a Se vacancy with added H near the interface of amorphous HfO2 on monolayer WSe2, 1.6 Å into the monolayer WSe2 from interface 1 | TASK (remark: one site in one model; the same calculation in HSE06 missed its lab check) | transition level above valence band of monolayer WSe2 (0/-1): 1.10 eV